Computed values

According to r2SCAN+rVV10, BiAuTe (P3m1) has a volume-normalised absorption cross-section of a small spherical particle in water over 400–700 nm of 8.1 μm²/μm³ and a volume-normalised absorption cross-section of a small spherical particle in water over 700–1350 nm of 1.7 μm²/μm³. According to r²SCAN, rhombohedral Ca₄RhAu₃ (R3̄m, No. 166) has an average atomic basin volume of calcium from Bader analysis of 13.5 Å^3, an average atomic basin volume of rhodium from Bader analysis of 30.4 Å^3 and an average atomic basin volume of gold from Bader analysis of 31.9 Å^3. At the r²SCAN level, monoclinic Ca₃Au₄Zn₂ (C2/m, No. 12) (remark: metallic, and in good metals electrons carry most of the heat) shows a bulk modulus divided by modulus of rigidity of 3.15, a v_l of 3.26 km s⁻¹, a transverse wave speed c_T of 1.54 km s⁻¹, an average sound speed v_avg of 1.73 km s⁻¹, a Debye temperature T_D of 184 K and a κ_ph,min of 0.45 W/(m·K). At the r²SCAN level, monoclinic Ca₃CuIrO₆ (C2/c, No. 15) shows a hole effective mass along the b axis of 1.9 mₑ, a hole effective mass at 43° from the a* axis of 5.5 mₑ and a valence-band hole effective mass at an angle of 43° to c of 7.4 mₑ. At the HSE06 level, orthorhombic Rb₂BrClF₈ (Immm, No. 71) shows a calculated direct gap E_g^dir of 5.08 eV and a calculated E_g^SOC of 5.08 eV. At the r²SCAN level, monoclinic Hf₂TiNi₄As₄ (Pm, No. 6) shows a ħω_p of 1.08 eV, an rms Fermi velocity ⟨v_F²⟩^(1/2) of 1.90 ×10⁵ m/s, a bulk resistivity × electron mean free path of 91.3 ×10⁻¹⁶ Ω m², an ω_p,min of 0.87 eV, a plasma frequency along the direction where it is highest of 1.20 eV and a ρλ product along the best axis of 77.2 ×10⁻¹⁶ Ω m². According to r²SCAN, orthorhombic Y₃MgAgAu₂Ga₂ (Amm2, No. 38) has an average Bader charge of Y of 1.71 e, an average Bader charge of Mg of 1.42 e, an average Bader charge of Ag of -1.52 e, an average Bader charge of Au of -2.10 e and an average Bader charge of Ga of -0.42 e. At the r2SCAN+rVV10 level, rhombohedral Tl₈SnO₆ (R3̄, No. 148) shows an average volume per atom of 20.5 Å³ per atom. According to r²SCAN, ScPd6Sb2 (C2/m) has a ρλ along the worst axis of 18.9 ×10⁻¹⁶ Ω m². At the r2SCAN+rVV10 level, tetragonal Hg₄MnSe₅ (I4̄, No. 82) shows a calculated electronic band gap of 0.00 eV. According to r²SCAN, Ba2Au5Ge2 (P4/mmm) has a volume-normalised absorption cross-section of a small spherical particle in water over 400–700 nm of 22 μm²/μm³ and a volume-normalised absorption cross-section of a small spherical particle in water over 700–1350 nm of 6.8 μm²/μm³. At the r2SCAN+rVV10 level, rhombohedral CaAgSeBr (R3̄m, No. 166) shows an average volume per atom of 26.3 Å³ per atom. According to r²SCAN, tetragonal ScHfRuCu (P4mm, No. 99) has a DOS at the Fermi level of 0.55 per eV per atom. At the r²SCAN level, triclinic Ca₂AlTiSi₂O₉F (P1, No. 1) shows a stiffness matrix element C45 of 19.8 GPa, a stiffness matrix element C46 of 13.0 GPa and a stiffness matrix element C56 of 15.0 GPa. According to r²SCAN, rhombohedral ScZrMnNi₃ (R3m, No. 160) has a ρλ along the worst axis of 14.2 ×10⁻¹⁶ Ω m² and a charge-current spin polarization P_j of 17 %. According to r²SCAN, orthorhombic VMo₄Rh₅ (Pmmm, No. 47) has a spectral width of the hyperbolic regime of 0.00 eV and a mean interband ε″ (800–2500 nm) of 40.